Computed values

## ThCr2Si2-type LuIr2Si2 [I4/mmm]
r2SCAN meta-GGA results
bulk modulus B: 197 GPa